* SrCa2MoN4 (space group Pmn2_1, No. 31): hybrid DFT (HSE06) onset of strong absorption (10 per μm) 4.170 eV, reflectance at 589 nm 15.49 %, refractive index at 589 nm 2.298, extinction coefficient at 589 nm 0.000, refractive index at 193 nm 2.122, extinction coefficient at 193 nm 1.130